BEEF-vdW gives Fe2La3Sb3O14 (space group R-3m, no. 166) a magnetic moment per atom of 0.36 μB per atom.